Computed values

r2SCAN gives strontium vanadium oxide (Sr6V5O15) (space group #1) a net spin moment of 0.27 μB per atom.
PBEsol predicts that Fe3Al (triiron aluminide) (space group #225) (under 2.5 GPa pressure) has a net spin moment of 1.43 μB per atom. Experiment gives Fe3Al (Fm-3m) at ambient pressure a saturation moment per atom of 1.3 μB.
PBEsol gives BiFeS3 (space group R3m) (at 8 GPa) (remark: doubtful) a net spin moment of 0.30 μB per atom.
PBE gives Fe3CoNi8 intermetallic (space group #10) a net spin moment of 1.22 μB per atom.
HSE03 predicts that a 2D slab of MgNiClBr3 has a net spin moment of 0.33 μB per atom.
PBEsol gives CoAg (space group R-3m) (spins alternating (0001) planes) a net spin moment of 0.00 μB per atom.
optB88-vdW gives Ca3TiCAs2 (space group P-6m2) (at 4 GPa) (remark: not the ground state) a net spin moment of 0.16 μB per atom.
PBEsol gives ZrMnCu2 intermetallic (space group #99) (in the ZrTiCu2 lattice) a net spin moment of 0.88 μB per atom.
HSE06 gives H2NiSO5 (space group #15) a net spin moment of 0.22 μB per atom.
LDA (VWN) predicts that Co6TiSiGe5 (space group #183) has a net spin moment of 0.00 μB per atom.
PBE gives MnWO4 (manganese tungstate) (space group #65) (magnetic ordering: ferromagnetic) a net spin moment of 0.71 μB per atom.
HSE06 predicts that Mn2PBr (space group Cm) (on the lattice of Mn2PCl) has a net spin moment of 0.00 μB per atom.